First-principles data

m-HfO2, complex formed by an O monovacancy and Hf-site Al, charge 0, spin 1/2, on the O site with 3 Hf at a mean 2.08 Å, about C1 symmetry, nucleus: Hf with 7 O at 2.05 to 2.25 Å, 3.38 Å from the atom with the most spin; PBEsol on HSE06 geometries (remark: hardly checked against measurements for such a metal; the orbital term is left out, and may be large; the isotropic part lacks core polarization); A_iso(¹⁷⁷Hf) 22.6 MHz; ¹⁷⁷Hf anisotropic hyperfine parameter b (A∥ = a + 2b) 0.42 MHz